crystal	symmetry	system	theory	remark	result
CsNbB2O6	Pmn21	B vacancy	r2SCAN with HSE06 band edges	-	(3+/2+) charge transition level above the VBM 0.94 eV; (3+/2+) charge transition level below the CBM 3.88 eV; (2+/1+) charge transition level above the VBM 1.18 eV; (2+/1+) charge transition level below the CBM 3.64 eV; (1+/1−) charge transition level above the VBM 2.02 eV; (1+/1−) charge transition level below the CBM 2.79 eV
cubic LaCu$_{7}$O$_{12}$(100)	Im$\bar{3}$, no. 204	LaCu$_{3}$O$_{4}$-terminated, with 2 O beneath, from the bulk band edges	r2SCAN	-	ionisation energy 4.70 eV
SrZrF6	Cmme	O on F's site, site 8m at 0 0.08 0.15	HSE06	-	(0/1−) charge transition level above the VBM 3.59 eV; (0/1−) charge transition level below the CBM 5.13 eV
beta-Li3PO4	Pmn21	interstitial Li, in the growth that favours it most	r2SCAN with HSE06 band edges	further charges may be stable	defect formation energy ΔH$_{D}$,q (q = +1, E$_{F}$ = E$_{V}$) -3.43 eV
orthorhombic Ca$_{2}$YAu$_{3}$(110)	Cmmm, no. 65	terminated by half a layer of Au, with Ca, Au and Y beneath	r2SCAN	-	specific surface energy 0.96 J m⁻²
tetragonal spinel zinc manganite	-	-	r2SCAN+U	-	magnetization M 0.00 μB/atom
TaWB	Cmcm	(001) surface, ending in TaWB over TaWB	r2SCAN	-	isotropic part of the surface stress tensor (positive for tension) 2.3 N/m
rhombohedral InSb$_{2}$Te$_{4}$(0001)	R$\bar{3}$m, no. 166	Te-terminated, with Sb beneath	r2SCAN+rVV10	-	vertical relaxation of surface tellurium (negative towards the centre of the slab) -0.01 Å